Computed values

Calculations on the (110) surface of Mo6Co5Si7 (Cmcm, #63) (spin-restricted) with DFT-r2SCAN yield an E_surf of 2.39 J m-2.
Calculations on Sc2Nb3Mn9Al (Imma, #74) with DFT-PBEsol (remark: the magnetic order is undecided) yield a net spin moment of 0.17 Bohr magnetons per atom.
With DFT-r2SCAN, we obtain for Mn2Co4Ga (Immm, #71) a net spin moment of 1.61 Bohr magnetons per atom.
With DFT-r2SCAN, we obtain for Ca2CuFeO3S (P4/nmm, #129) a ρ of 4.30 g/cm3, an E_hull (compound itself excluded from the hull) of 15 meV/atom and an energy of cohesion of 5.14 eV atom⁻¹.
Calculations on Lu2SnO4 (Pmmn) with r2SCAN+rVV10 yield an E_f of -3.04 eV atom⁻¹.
With r2SCAN+rVV10, we obtain for MgNiFeSnSe4 (P63mc, #186) a ρ of 5.92 g/cm3, an E_hull (compound itself excluded from the hull) of 118 meV/atom, an energy of cohesion of 3.80 eV atom⁻¹ and an electronic DOS g(E_F) of 0.07 per eV per atom.
Calculations on Co3Bi (P-1, #2) with r2SCAN+rVV10 yield an E_f of 0.04 eV atom⁻¹.
With DFT-r2SCAN, we obtain for the (10-11) surface of Mg3Co2Ru (P-3m1, #164) an E_surf of 1.29 J m-2.